DFT results

## Li2NiIn [F-43m]
r²SCAN results
difference in reflectivity between polarization directions at a wavelength of 532 nm: 0 points